DFT results

Calculations on tetrakis(dimethylamido)hafnium adsorbed on a full inhibitor layer of dichlorodimethylsilane (bound by SiMe2Cl2 + H* → SiC2H6Cl* + HCl; 2.8 per nm²), less one molecule per cell, on amorphous SiO2 surface bearing 4.1 OH groups per nm² (1.45 nm² cell) with transition-state theory on ωB97M-V//r²SCAN+rVV10 (remark: not checked against measurements; one patch of a glass that a learned potential made; the slab has a lower form; with estimated vibrations) yield an Arrhenius parameter Ea of molecular desorption at 250 °C of 0.79 eV, a base-10 logarithm of the rate constant for desorption of the intact molecule in s⁻¹ at 150 °C of 9.6, a base-10 logarithm of the rate constant for desorption of the intact molecule in s⁻¹ at 250 °C of 11.5 and a base-10 logarithm of the rate constant for desorption of the intact molecule in s⁻¹ at 350 °C of 12.7.